First-principles data

The (110) surface of GaN (F-43m) (19.1 Å slab, relaxed in the 1×1 cell, cut between atomic planes 1.59 Å apart, with Ga and N outermost on both sides, for the Ga atom 0.23 Å below the outermost atom) was studied in r2SCAN, where its outward displacement from the ideal bulk position equals -0.21 angstrom, its lateral displacement relative to the bulk-terminated position equals 0.21 angstrom, its q_Bader equals 1.53 e and its nearest Ga–N separation equals 1.842 angstrom. Within PBEsol, a kink in a step parallel to the [011] direction on the (100) facet of Al (Fm-3m) (unreconstructed, from the vicinal (29 -5 3) surface with kinks 11.4 Å apart and terraces 10.3 Å wide, for the Al atom with 6 neighbours within 3.41 Å) is found to have a displacement u_⊥ from the bulk lattice site (normal to the vicinal plane, positive outwards) of -0.16 angstrom and a mean bond strain with respect to the bulk crystal of -2.7 %. the HfO2(101) surface (P21/c) (baddeleyite structure, axes a < b < c, β = 100°, 16.8 Å slab, relaxed in the 1×1 cell, cut between atomic planes 1.10 Å apart, with O outermost on both sides, for the Hf atom 0.68 Å below the outermost atom) was studied in r2SCAN, where its outward displacement from the ideal bulk position equals -0.20 angstrom, its lateral displacement relative to the bulk-terminated position equals 0.07 angstrom, its q_Bader equals 2.57 e and its nearest Hf–O separation equals 1.956 angstrom. the NiGa(111) surface (Pm-3m) (16.6 Å slab, relaxed in the 1×1 cell, cut between atomic planes 0.83 Å apart, with Ga outermost on one side and Ni on the other, on the side cut with Ga outermost, for the Ga atom 1.51 Å below the outermost atom) was studied in r2SCAN, where its outward displacement from the ideal bulk position equals 0.16 angstrom, its lateral displacement relative to the bulk-terminated position equals 0.00 angstrom, its q_Bader equals 0.32 e and its nearest Ga–Ni separation equals 2.435 angstrom.